{"compound": "bare monoclinic HfO2(001)", "system": "surface O atom (bonded to 2 Hf, and to Hf of the adsorbate; level with the adsorbate-free surface's top heavy atom; one of 2 alike) beside intact adsorbed Hf(NMe2)4, coverage 0.95 per nm²", "method": "HSE06 ΔSCF on r²SCAN+rVV10 geometries", "remark": "its lab check passed, but had no case like this; the surface is metastable, as it has a lower form; partly dissociated, with a bond stretched by over 18%; includes a rearrangement of the slab", "BE(O 1s) relative to E_vac of the surface prior to adsorption (single-line experimental calibration) [eV]": 535.60, "oxygen 1s core-electron binding energy shift (ΔCEBE) from the same level in the substrate [eV]": -0.45}